DFT results

Within ωB97M-V/SMD//B3LYP-D4, the aqueous cleavage of the Ga-O bond of Ga(OH)2(H2O)-OGa(OH)2(H2O) (a cluster model of Ga2O3) by H2SO4 (3 further explicit waters, etchant at 1 mol/L, its parts already together, a path on which the metal first binds the new group) (remark: this method missed its lab check; the metal has fewer neighbors than in many solids, so may react far more easily than its film; the metal may hold too few waters; ωB97M-V's barriers on metals are below measured ones; forms with a further bridge, which can be much lower, were left out) is found to have a continuum solvation part of the Gibbs energy barrier at 25 °C of -11.7 kJ/mol, a zero-point part of the Gibbs energy barrier at 25 °C of -6.6 kJ/mol and an entropic (-TΔS) part of the Gibbs energy barrier at 25 °C of 4.6 kJ/mol. the aqueous oxidation of the In-Sb bond of In(OH)2(H2O)-SbH2 (a cluster model of InSb) by H2O2 (3 further explicit waters, etchant at 1 mol/L, multistep oxidation) was studied in ωB97M-V/SMD//B3LYP-D4 (remark: this method missed its lab check; probably too high, as this functional overestimates saddles with a long O-O bond; the metal has fewer neighbors than in many solids, so may react far more easily than its film; the metal may hold too few waters; ωB97M-V's barriers on metals are below measured ones), where its continuum solvation part of the Gibbs energy barrier at 25 °C equals -0.8 kJ/mol, its zero-point part of the Gibbs energy barrier at 25 °C equals -10.1 kJ/mol, its thermal enthalpy part of the Gibbs energy barrier at 25 °C equals 2.7 kJ/mol and its entropic (-TΔS) part of the Gibbs energy barrier at 25 °C equals -1.0 kJ/mol.